Calculated properties

Task: estimate the rev-vdW-DF2 result for the dissociation of adsorbed N2H4 into adsorbed NH2NH and H on Ru(0001) with 1.3 preadsorbed Cp ligands per nm² (surface cell area 1.59 nm²) (remark: this method missed its lab check on clean surfaces' barriers; the clean surface's cell may differ in width).
Answer: ΔΔE_TS (covered − clean, each vs. gas phase) 0.34 eV

Q: What does r2SCAN+rVV10 give for ilmenite-type PbSnO3 (stress-free, space group R-3) (remark: not checked against measurements; the ilmenite-type cell's phonons weren't tested)?
A: The min(a, b, c) is 5.443 angstrom, the median of the lattice constants a, b and c is 5.443 angstrom, the longest cell parameter is 19.169 angstrom, the cell volume divided by the number of formula units is 81.96 Å^3 and the largest displacement magnitude u_max from ideal positions is 0.41 angstrom.

Q: What does r2SCAN+rVV10 give for an adsorbed cobalt cluster of 3 atoms on clean GaN(10-10) (lowest-energy structure found, unreacted with the surface) (remark: this method missed its lab check; a much lower form may have been missed; the reference is hcp Co, though this method puts fcc lower)?
A: The energy per atom relative to the bulk metal is 1.53 eV.

Q: What does PBEsol (partly with r2SCAN force constants) + T-matrix and Boltzmann transport give for a vacancy on As's site in Al1 As1 (net charge +1 per defect, number density 1 x 10^20/cm^3, scattering by free charge carriers excluded) (remark: the same calculation in r2SCAN missed its lab check on dopants that give free carriers; the defect's scattering is probably a little low; a lower structure may have been missed; this charge state may not be the stable one; rough, as an atom is too loosely held to be harmonic)?
A: The kL (T = 200 K) is 19.8 W/m-K, the kL (T = 400 K) is 13.5 W/m-K and the kL (T = 600 K) is 10.4 W/m-K.

Task: estimate the r2SCAN+rVV10 result for an adatom of S on free-standing monolayer 1T-ZrS2 (remark: not checked against measurements).
Answer: q = 0 formation energy w.r.t. α-S 0.72 eV, E_f (q = 0, Zr-rich) 3.32 eV and E_f (q = 0, S-rich) 0.72 eV

Task: estimate the r2SCAN-D4//ωB97X-D3(BJ) result for Bi–S bond cleavage on electron attachment to gas-phase BiS giving S⁻ and neutral Bi (remark: not checked against measurements).
Answer: Eth (thermochemical, 0 K) 1.25 eV

Q: What does transition-state theory on optB88-vdW//r2SCAN+rVV10 give for (dimethylamino)trimethylsilane adsorbed on clean (001) surface of C54-type TiSi2 (cell footprint 1.57 nm², gas pressure set to 10 Pa) (remark: not checked against measurements; includes a rearrangement of the surface; the slab has a lower form)?
A: The lg θeq for molecular adsorption at 250 °C, with no reactions considered is -4.0.

Task: estimate the transition-state theory on rev-vdW-DF2//r2SCAN+rVV10 result for the reaction MoCl5 → MoCl4* + Cl* at a full inhibitor layer of thiophene (bound by thiophene → C4H4S*; 2.7 per nm²) on bare W(110) (1.48 nm² cell, gas at 10 Pa) (remark: not checked against measurements; from a constrained structure, not a true saddle; the adsorbed precursor is ionized, so this holds only at about one per cell; the product can fall back, so it assumes a further step that takes 1 s; with estimated vibrations).
Answer: common logarithm of the net per-site reaction rate in s⁻¹ at 250 °C, competition from other reactions ignored -0.1, common logarithm of the net per-site reaction rate in s⁻¹ at 400 °C, competition from other reactions ignored -2.8 and common logarithm of the net per-site reaction rate in s⁻¹ at 550 °C, competition from other reactions ignored -4.8

Task: estimate the ωB97M-V/SMD//B3LYP-D4 with no outer waters result for the [RuF4(OH)(H2O)]⁻ anion in water (octahedral, spin multiplicity 3).
Answer: q_IAO(Ru) 1.83 e, IAO charge per coordinated F (avg.) -0.64 e, hydroxo ligand charge q(OH) from IAO population analysis -0.44 e, IAO fragment charge of coordinated H2O 0.17 e, most positive H atomic charge (IAO) 0.444 e and spin population on Ru 1.66

Q: What does PBE0-D3(BJ) on r2SCAN+rVV10 geometries give for the reaction In-O + H2O → In-OH + H-O of one molecule with one In-O bond in InGaZnO4 with an amorphous structure (at one 2.1 Å bond picked for a low product, with the attacked In bonded to 5 O, and the leaving O to 2 In and 2 Zn at angles of 101°, 119° and 128° to the bond) (remark: a learned potential made the glass; the molecule falls apart with no barrier; the attacked bond doesn't fully break)?
A: The calculated HOMO–LUMO gap of the product cell at Γ is 3.36 eV.

Q: What does DLPNO-CCSD(T)/CBS//B3LYP-D4 plus ωB97M-V/SMD solvation with no outer waters give for the aqueous equilibrium [NbO(OH)4(H2O)]⁻ + C4H6O6 ⇌ [NbO(C4H4O6)(OH)2]⁻ + 3 H2O (ligand, in any protonation state: L-tartrate) (remark: not checked against measurements, and ωB97M-V/SMD's mean absolute error on binding constants is 8.1 log units)?
A: The logarithm of the equilibrium constant (log_10 K) at 25 °C is 14.9.

Q: What does r2SCAN molecular dynamics give for a recoiling Mg atom in Mg1 O1 (space group #225) (struck atom bonded to 6 O, 184 atoms per cell, 0 K, momentum transfer along [-1 -0.15 0.14], 12° off the direction to a bonded atom, O lying 2.0 Å downrange at a lateral offset of 0.4 Å) (remark: this method missed its lab check in oxides; from the kinematics of one head-on collision with a free atom)?
A: The E_min of H ions to transfer Ed (any surviving defect) is 507 eV, the E_min of He ions to transfer Ed (any surviving defect) is 160 eV, the E_min of B ions to transfer Ed (any surviving defect) is 90.9 eV, the E_min of F ions to transfer Ed (any surviving defect) is 78.7 eV, the E_min of Ar ions to transfer Ed (any surviving defect) is 82.4 eV and the E_min of As ions to transfer Ed (any surviving defect) is 105 eV.

Q: What does a collision-limit estimate on ωB97M-V//PBE0-D3(BJ) give for the gas-phase reaction MoF5I → MoF5 + I (remark: not checked against measurements; unsure, as CCSD(T) disagrees; at the collision or kT/h limit)?
A: The upper-limit estimate of log10(k∞ / s⁻¹) at T = 200 °C is 13.0, the upper-limit estimate of log10(k∞ / s⁻¹) at T = 300 °C is 13.1 and the upper-limit estimate of log10(k∞ / s⁻¹) at T = 400 °C is 13.1.

Q: What does PBEsol give for Sr-doped tetragonal (P42/nmc) HfO2 with Sr on 6.25% of cation sites and compensating vacancies on 3.12% of O sites (+2% biaxial strain relative to the polar phase's (111) plane, lowest-energy orientation for this phase, one Hf30Sr2O62 SQS cell) (remark: the same calculation in r2SCAN+rVV10 missed its lab check; the tetragonal cell is distorted, and is tetragonal only on average)?
A: The mean strain-clamped static permittivity, electronic plus ionic is 29.5, the out-of-plane static permittivity at fixed strain, fourfold axis about 55° from the film normal is 24.2, the lowest principal low-frequency permittivity at constant strain, electronic plus ionic is 23.3, the middle eigenvalue of the static dielectric tensor at fixed strain is 29.8 and the ε_max^S (static, largest principal value) is 35.4.

Q: What does harmonic transition-state theory on RPBE//rev-vdW-DF2 give for the reaction Ru(acac)(CO)2* → Ru(acac)(CO)* + CO* on Al-terminated RuAl(100) (acac: acetylacetonate)?
A: The log10 of the rate constant of the forward reaction in s⁻¹ at 200 °C is -3.1, the log10 of the rate constant of the forward reaction in s⁻¹ at 300 °C is -0.2, the log10 of the rate constant of the forward reaction in s⁻¹ at 400 °C is 1.8 and the 300 °C reverse rate constant per site at unit coverages, log10(k/s⁻¹) is 7.7.

Task: estimate the r2SCAN result for an O atom (bonded to 2 In and 2 Zn; 3.39 Å from the defect) at interstitial H (charge +1; as a hydroxyl; nearest metals Zn at 2.5 Å, Zn at 2.6 Å, Zn at 2.6 Å, Zn at 2.9 Å and Zn at 3.0 Å) in amorphous In-Ga-Zn oxide (In:Ga:Zn = 1:1:2) (remark: not checked against measurements; a learned potential made the glass; includes a lasting rearrangement of the glass; without the cell's charged background, about 0.2 eV higher per unit of positive charge; with the core hole its sign may differ).
Answer: initial-state contribution to the O 1s binding energy shift from the average over O atoms in the defect-free film 0.29 eV and ΔEB(O 1s, initial state) with respect to the same site in the defect-free cell 0.18 eV

Q: What does harmonic transition-state theory on r2SCAN+rVV10//rev-vdW-DF2 give for CH3C(O)O(ads) → CH3CO(ads) + O(ads) on the Cu(111) surface (remark: the same calculation in rev-vdW-DF2 missed its lab check on barriers)?
A: The log10 of the rate constant of the forward reaction in s⁻¹ at 200 °C is -6.2, the log10 of the rate constant of the forward reaction in s⁻¹ at 300 °C is -3.0, the log10 of the rate constant of the forward reaction in s⁻¹ at 400 °C is -0.7 and the 300 °C reverse rate constant per site at unit coverages, log10(k/s⁻¹) is 9.7.

Q: What does HISS give for a Hg_Si center in 4H-SiC (space group #186) (at the h site of Si, total magnetic moment 2 μ_B for q = 0 and 1 μ_B for q = -1) (remark: this method missed its lab check)?
A: The (0/-1) charge transition level above the VBM is 1.29 eV and the (0/-1) charge transition level below the CBM is 2.39 eV.

Q: What does r2SCAN give for an O atom (bonded to 2 In and 2 Zn; 2.27 Å from the defect) at interstitial H (charge +1; as a hydroxyl; nearest metals Zn at 2.3 Å, Zn at 2.5 Å, In at 2.5 Å, In at 2.7 Å and In at 2.9 Å) in amorphous 5:1:6 indium-gallium-zinc oxide (remark: not checked against measurements; a learned potential made the glass; without the cell's charged background, about 0.2 eV higher per unit of positive charge; with the core hole its sign may differ)?
A: The initial-state contribution to the O 1s binding energy shift from the average over O atoms in the defect-free film is 0.18 eV and the ΔEB(O 1s, initial state) with respect to the same site in the defect-free cell is 0.11 eV.

Task: estimate the ωB97M-V//ωB97X-D3(BJ) result for the gas-phase dissociation HfClBr3⁺ → HfClBr2⁺ + Br (remark: not checked against measurements).
Answer: ΔE of dissociation at 0 K 1.60 eV

Q: What does HSE06 on r2SCAN geometries give for a Ga atom (with a share of the trapped electrons; neighbours O at 1.91, 1.94, 1.96 and 2.17 Å; nearest metal Ga at 2.96 Å; 1.65 Å from the defect) at an O vacancy (charge 0; the missing O was bonded to 3 Ga; nearest metals Ga at 1.5 Å, Ga at 1.7 Å, Ga at 2.3 Å, Ga at 3.1 Å and Zn at 3.1 Å) in amorphous 1:4:1 indium-gallium-zinc oxide (remark: such values missed their lab check; a learned potential made the glass)?
A: The C_Q(⁷¹Ga) is -10.4 MHz and the EFG tensor asymmetry is 0.29.

Q: What does r2SCAN+rVV10//rev-vdW-DF2 give for CH3CH2CH(ads) → CH3CH2C(ads) + H(ads) on the Ni(111) surface (remark: not checked against measurements)?
A: The energy of reaction with all species adsorbed separately is -0.53 eV.

Q: What does PBE0-D3(BJ)//ωB97X-D3(BJ) give for the gas-phase dissociative electron attachment e⁻ + AlMe2(NiPr2) → AlMe2⁻ + NiPr2 (remark: not checked against measurements)?
A: The Eth (thermochemical, 0 K) is 2.99 eV.

Task: estimate the rev-vdW-DF2 result for CH3NCH2 adsorbed on the Mo (321) facet.
Answer: ΔZPE of adsorption 0 eV, total net Bader charge summed over the adsorbate atoms -0.86 e, ΔΦ (after minus before adsorption) at one adsorbate per 1.11 nm² -0.46 eV and highest unscaled harmonic adsorbate frequency ω_max 3003 1/cm

Q: What does r2SCAN+SOC give for Mg3Pd (space group P63/mmc) (r2SCAN structure)?
A: The average carrier speed at the Fermi level is 9.08 ×10⁵ m/s.

Task: estimate the PBE0-D3(BJ) result for the gas-phase reaction Ni(CO)3(PEt3) → Ni(CO)2(PEt3) + CO.
Answer: interatomic distance from nickel to the carbon atom of the leaving ligand in the reactant 1.779 angstrom, summed Wiberg-Mayer bond order to the departing ligand 0.67, compliance-based force constant of the bond that breaks 255 N/m, Bader charge of the leaving ligand in the reactant -0.20 e and De (frozen fragment geometries) 188 kJ/mol

Task: estimate the r2SCAN on r2SCAN+rVV10 geometries result for the reaction Ge-O + H2 → Ge-H + H-O of one molecule with one Ge-O bond in amorphous GeO2 (at one 1.75 Å bond picked as typical, with the attacked Ge bonded to 4 O, and the leaving O to 2 Ge at an angle of 132° to the bond) (remark: barely checked against measurements; a learned potential made the glass; probably about 0.2 eV too low, to judge by coupled cluster on molecules; reducing the cations instead may be far more favourable).
Answer: energy of the activated complex relative to the free gas and the bare glass 2.04 eV and E_act with respect to the molecule's most favorable state next to the bond 2.04 eV

Task: estimate the ωB97X-D3(BJ) result for gaseous Ta(NEt)Cl3⁻ (doublet, anion of: trichloro(ethylimido)tantalum).
Answer: zero-point vibrational energy 2.007 eV

Task: estimate the r2SCAN result for an O atom (bonded to 2 Ga and 1 Zn; 3.27 Å from the defect) at an O vacancy holding two H (charge 0; as two H on metals; the missing O was bonded to 2 Ga and 1 Zn; nearest metals Ga at 1.8 Å, Zn at 1.9 Å, Ga at 2.2 Å, Zn at 3.2 Å and Ga at 3.2 Å) in gallium zinc oxide (amorphous, 1 Ga per 1 Zn) (remark: not checked against measurements; a learned potential made the glass; with the core hole its sign may differ).
Answer: initial-state contribution to the O 1s binding energy shift from the average over O atoms in the defect-free film 0.15 eV and ΔEB(O 1s, initial state) with respect to the same site in the defect-free cell 0.00 eV

Task: estimate the r2SCAN on r2SCAN+rVV10 geometries result for an O atom (in C4H10AlO; bonded to C and Al, and to Ir of the surface) of reacted AlMe2(OiPr) (split into C4H10AlO (on Ir and O) and CH3 (on O)) on Ir(111) with one fcc-bound O atom per four top-layer Ir atoms (2×2 periodicity) (adsorption density 0.98 nm⁻²) (remark: other products may be lower).
Answer: ground-state partial charge on O from Bader analysis -1.26 e, QTAIM charge of O in the presence of the core hole, including the hole's charge -0.78 e and core-hole-induced increase in the adsorbate's Bader electron count (overestimates CT) 0.45

Q: What does HSE06 give for a Si dangling bond (backed by three Si) with added F near the interface of SiO2 on Si(001) (model 3) (0.9 Å from interface 2 on the Si side) (remark: one site in one model; the site was built around H, so may be tight; a lower structure may be missing; not checked against measurements)?
A: The passivation energy relative to F2 molecules (negative if exothermic) with the Fermi level at Si midgap is -4.72 eV and the HF passivation energy E_pass with 1/2 H2 evolved (EF = Ev + Eg/2 of Si, exothermic if negative) is -1.81 eV.

Q: What does r2SCAN+rVV10 give for the band of the symmetric C-H stretch of CH2 bonded to C and Si (one mode per cell) at the reacting site after the step O-H* + Si(nPr)(OMe)3 → O-Si(nPr)(OMe)2* + MeOH on α-cristobalite SiO2(101) with a single-silanol density of 4.9 nm⁻² (cell area 1.6 nm²) (remark: such values missed their lab check in r2SCAN+rVV10; the product may have lower forms)?
A: The harmonic wavenumber is 2998 1/cm, the Morse estimate of the anharmonic vibrational wave number is 2868 1/cm and the harmonic vibrational frequency upon H-to-D isotopic substitution is 2180 1/cm.